1. a-InGaZnO4 obtained at a quenching rate of 270 K ps⁻¹, Ga atom (neighbours O at 1.89, 1.92, 1.95 and 2.01 Å; H at 1.67 Å; nearest metal Ga at 3.00 Å; 1.67 Å from the defect) at interstitial H (charge -1; as H on metal; nearest metals Ga at 1.7 Å, Zn at 1.8 Å, Zn at 2.6 Å, In at 3.0 Å and Ga at 3.1 Å): HSE06 ΔSCF on r2SCAN geometries (remark: not checked against measurements; a learned potential made the glass; usually not the lowest form at this charge; without the cell's charged background, about 0.2 eV higher per unit of positive charge) Ga 2p core-level shift (CLS) from the mean Ga binding energy in the pristine film -0.28 eV